r2SCAN gives C15 CaAl2 a polycrystalline Poisson's ratio ν (Hill average) of 0.192, a longitudinal sound speed in the polycrystalline material of 7.075 km s⁻¹, a transverse sound velocity vt of the polycrystalline aggregate of 4.367 km s⁻¹ and a θD^el of 518.1 K. PBEsol+D3(BJ) gives MgZn2O3 in Cmc21 (-3% uniaxial strain along [010]) an effective mass of electrons of 0.23 mₑ. LDA gives NaGe3P3 in Pmc21, No. 26 an enthalpy of formation of -0.17 eV atom⁻¹. PBEsol gives CoNi2Cu2 in R3m, No. 160 an enthalpy of formation of 0.04 eV atom⁻¹.